{"compound": "substitutional defect Ti_S in an unsupported 1T-HfS2 sheet one monolayer thick", "method": "HSE", "remark": "the same atoms are lower as another defect; such sites, shapes and spins missed their lab check", "Bader charge of the Ti atom (charge -1) [e]": 0.68, "distance from the Ti atom to its nearest neighbour, S (charge -2) [Å]": 2.43, "height of the Ti atom above the sheet's outer atomic plane (charge -2) [Å]": 0.62, "Bader charge of the Ti atom (charge -2) [e]": 0.68}
{"compound": "ordered Mg0.25Zn0.75Se", "space_group": "P-43m", "system": "Ti replacing Mg, an ordered alloy", "method": "r²SCAN", "Bader charge of the Ti atom (defect charge +2) [e]": 1.74, "Bader charge of the Ti atom (defect charge +1) [e]": 1.61, "Bader charge of the Ti atom (defect charge 0) [e]": 1.35}